DFT results

Crystal  Symmetry  System  Theory  Remark  Result
Sc5RhAg4  P4/mmm  (101) surface, 13.0 Å thick film  r2SCAN  -  DOS near EF (about ±0.2 eV) 0.778 states/eV per atom
monoclinic HfO2  -  (100) surface, 10.0 Å thick film  PBEsol  -  surface energy σ 1.78 J m-2
RuPtNi2Al2  P4mm  -  PBEsol  -  single-crystal elastic constant C33 216.7 GPa; single-crystal elastic constant C44 147.4 GPa; isotropic Poisson ratio (VRH) 0.341; speed of sound (longitudinal, polycrystalline) 5.495 km/s; polycrystalline shear wave velocity 2.700 km/s; ΘD (elastic) 388.6 K
Zr2AgIn  P4/mmm  neutral vacancy on the zirconium sublattice, supercell size: 32 atoms  HSEsol  -  DOS near EF (about ±0.4 eV) 0.638 states/eV per atom
Zn5S4Te  I-4  (100) surface, 17.4 Å thick film  PBEsol+D3  -  E_vac − E_CBM 3.86 eV
Ag2Cr2TiSe6  P-31m  (10-10) surface, 10.8 Å thick film  PBEsol  -  DOS near EF (about ±0.2 eV) 0.164 states/eV per atom; near-EF spin polarization 97.68 %; largest local spin magnetic moment μ_spin 2.844 Bohr magnetons
A15 V3Pt  -  substitutional hafnium impurity at the vanadium site, 8.33% Hf doping  HSE06  -  DOS near EF (about ±0.4 eV) 0.678 states/eV per atom
Mg2MnI6  -  sheet  vdW-DF-C09  -  VBM depth below vacuum 5.90 eV
Cs4Au2AsBi  Amm2  substitutional antimony impurity at the bismuth site, substituted fraction x = 1/4  PBEsol  -  calculated largest energy gap near the Fermi level 0.918 eV; calculated energy gap between occupied and unoccupied states 0.918 eV
Heusler MnRh2Al  -  (110) surface, 4.2 Å thick film  MVS  doubtful  near-EF spin polarization 22.66 %
RbBeI3  C2/m  (001) surface, 18.0 Å thick film  LDA  doubtful: it includes the strain energy of another functional's geometry  surface energy σ 0.13 J m-2
LaNi2O4  C2/c  substitutional potassium impurity at the lanthanum site, substituted fraction x = 1/4  PBEsol  doubtful: it relaxed to a cell whose proportions differ from the given one's by over 8%  DOS near EF (about ±0.4 eV) 0.621 states/eV per atom; near-EF spin polarization -63.07 %; M_tot per cell 6 Bohr magnetons; largest local spin magnetic moment μ_spin 0.554 Bohr magnetons
phi-AgIn2  I4/mcm  Hf substituting for Ag, 1 in 8  N12  -  DOS near EF (about ±0.4 eV) 0.436 states/eV per atom
CaZnSbH  R3m  -  r2SCAN  -  ΔEf -0.63 eV atom⁻¹
AuCu4Mg2Zn2  Imm2  -  r2SCAN  -  ΔEf -0.12 eV atom⁻¹
ZrS2Br2  -  neutral vacancy on the sulfur sublattice (site 1 of 2) in a sheet, supercell size: 30 atoms, reference: pure elements  r2SCAN  -  E_form 0.32 eV
TiTaO4  P21/c  (010) surface, 9.4 Å thick film  HSE06  -  VBM depth below vacuum 5.69 eV
MgZnSeTe  R3m  substitutional bromine impurity at the selenium site, substituted fraction x = 1/16  PET-OMat-S (machine-learned potential)  -  substitutional energy 0.38 eV
α-Nb2C  Pnma  substitutional lead impurity at the niobium site (site 2 of 2), substituted fraction x = 1/16  PBEsol  -  substitutional energy 4.14 eV
FrAgF5  C2/m  -  HSE06  doubtful: it includes the strain energy of another functional's geometry  ΔEf -1.41 eV atom⁻¹
Ga5Al3As8  P1  neutral Li interstitial, 32-atom cell, from the pure elements  PBEsol  -  E_form 0.11 eV
CaLa3InSnGe4  Pm  -  PBEsol  -  volume per atom 25.1 A^3/atom
Nb3Te4  P63/m  substitutional sulfur impurity at the tellurium site (6-fold site), substituted fraction x = 1/16  WC  -  DOS near EF (about ±0.4 eV) 0.448 states/eV per atom
LaNiAgSi2  P4/nmm  (100) surface, 8.3 Å thick film  WC  doubtful: it includes the strain energy of another functional's geometry  surface energy σ 1.64 J m-2
Sc3NiZn2  C2/m  substitutional palladium impurity at the nickel site, substituted fraction x = 1/4  r²SCAN+rVV10  -  substitutional energy -0.91 eV
Mg5Y3  Cmmm  -  r2SCAN  -  DOS near EF (about ±0.4 eV) 0.764 states/eV per atom
TmPd2Sn  Fm-3m  (110) surface, 4.7 Å thick film  PBEsol+U  -  DOS near EF (about ±0.2 eV) 0.540 states/eV per atom; near-EF spin polarization -3.02 %; largest local spin magnetic moment μ_spin 1.016 Bohr magnetons
Mg4IrRh3  R-3m  -  SevenNet-l3i5 (machine-learned potential)  -  lowest Γ-point phonon frequency excluding acoustic modes (imaginary reported as negative) 79.80 cm-1
Ru5Ni3  P3m1  substitutional copper impurity at the ruthenium site (site 2 of 5), 5% Cu doping  PBEsol  -  unit cell dimension a 2.643 Å; c-axis length 16.35 Å; ⟨d⟩ from the doped site to its 12 NNs 2.599 Å; per-atom volume change ΔV/V0 -0.440 %
BaHBr2  P2/m  -  r2SCAN  -  volume per atom 29.1 A^3/atom
Sc4Pt2CuCd  C2/m  -  HSE06  -  volume per atom 18.5 A^3/atom
Co2NiSi3  P-3m1  (11-20) surface, 7.8 Å thick film  MACE-MPA-0 (machine-learned potential)  -  surface energy σ 0.95 J m-2